First-principles data

At the r2SCAN level, Lu2HfH2O4 (Imm2) shows a net spin moment of 0.00 μB/atom.
At the r2SCAN+rVV10 level, Pt<sub>3</sub>Nd<sub>3</sub>Sb<sub>4</sub> (I-43d, no. 220) (remark: 4f moments left out) shows a net spin moment of 0.00 μB/atom.
At the PBE0 level, lithium tetrafluoroborate (I-4, no. 82) shows a net spin moment of 0.00 μB/atom.
According to r2SCAN+U, Mn<sub>2</sub>LiGeO<sub>6</sub> (P-1, no. 2) has a net spin moment of 0.00 μB/atom.
According to r2SCAN+U, MoAlCa<sub>2</sub>O<sub>6</sub> (P2<sub>1</sub>/c, no. 14) has a net spin moment of 0.10 μB/atom.
According to r2SCAN, Gd2Pt12B5 (Cm) (remark: the magnetic order is undecided) has a net spin moment of 0.00 μB/atom.
At the r2SCAN level, CuNiSb<sub>2</sub> (P-3m1, no. 164) shows a net spin moment of 0.00 μB/atom.
According to r2SCAN, PtRhB (Fdd2, no. 43) has a net spin moment of 0.00 μB/atom.
According to HSE06, AlGaLu<sub>2</sub>O<sub>6</sub> (P2<sub>1</sub>/c, no. 14) has a net spin moment of 0.00 μB/atom.
At the HSE06 level, cobalt tetrafluoride (I4<sub>1</sub>md, no. 109) shows a net spin moment of 0.00 μB/atom.
At the r2SCAN+U level, TiCaLi<sub>2</sub>O<sub>4</sub> (Pmn2<sub>1</sub>, no. 31) shows a net spin moment of 0.00 μB/atom.
At the r2SCAN+U level, VMgF<sub>6</sub> (P-1, no. 2) (remark: the magnetic order is undecided) shows a net spin moment of 0.12 μB/atom.
According to r2SCAN+rVV10, HgRb<sub>2</sub>TeO<sub>4</sub> (P4/mmm, no. 123) has a net spin moment of 0.00 μB/atom.
At the PBE level, VTaB<sub>4</sub> (Immm, no. 71) shows a net spin moment of 0.00 μB/atom.
At the r2SCAN+rVV10 level, RbAuBr2 (I4/mcm) shows a net spin moment of 0.00 μB/atom.
At the r2SCAN level, chromium(III) sulfide (C2/m, no. 12) shows a net spin moment of 0.00 μB/atom.
At the PBE level, W<sub>2</sub>CoLi<sub>2</sub>O<sub>8</sub> (P-1, no. 2) shows a net spin moment of 0.00 μB/atom.
At the r2SCAN+rVV10 level, MgH<sub>2</sub>SO<sub>4</sub>F<sub>2</sub> (P2<sub>1</sub>/m, no. 11) shows a net spin moment of 0.00 μB/atom.
At the r2SCAN level, SrSi2 (P4332) shows a net spin moment of 0.00 μB/atom.
At the r2SCAN level, CoWP (P-62m, no. 189) shows a net spin moment of 0.22 μB/atom.
According to r2SCAN, Ni<sub>4</sub>CaCsAs<sub>4</sub> (P4/mmm, no. 123) has a net spin moment of 0.00 μB/atom.
At the r2SCAN+rVV10 level, AgTe<sub>3</sub> (Im-3m, no. 229) shows a net spin moment of 0.00 μB/atom.
According to r2SCAN, GaScCs<sub>2</sub>F<sub>6</sub> (Pm, no. 6) has a net spin moment of 0.00 μB/atom.
At the r2SCAN level, TiNiH (Pmma) shows a net spin moment of 0.30 μB/atom.
At the PBE level, B20 manganese monogermanide shows a net spin moment of 1.00 μB/atom. Measurements on it find a saturation moment per atom of 0.95 μB (B20, in a saturating field, 5 K, approximate; field-induced technical saturation above about 13 T, helimagnet, magnetization curves).
At the r2SCAN level, Co<sub>2</sub>FeMn<sub>4</sub> (I4/mmm, no. 139) shows a net spin moment of 0.00 μB/atom.
At the r2SCAN level, NiLuSi<sub>2</sub> (Immm, no. 71) shows a net spin moment of 0.00 μB/atom.
According to r2SCAN+U+rVV10, MoWCl<sub>6</sub> (R32, no. 155) has a net spin moment of 0.00 μB/atom.
At the r2SCAN level, CaMgU2O8 (C2/m) shows a net spin moment of 0.00 μB/atom.
At the r2SCAN level, strontium sulfide (Pm-3m, no. 221) shows a net spin moment of 0.00 μB/atom.
According to r2SCAN, Al<sub>3</sub>Ni<sub>4</sub>Si (Im-3m, no. 229) has a net spin moment of 0.00 μB/atom.
According to r2SCAN+rVV10, Sr2ZnBi2 (Pmmn) has a net spin moment of 0.00 μB/atom.